Computed values

At the r²SCAN+SOC level, a Zr dopant on a Hf site (Zr_Hf) in cubic Laves phase HfZn2 (1 in 8) shows a density of states within about 0.4 eV of the Fermi level of 0.893 states/eV per atom.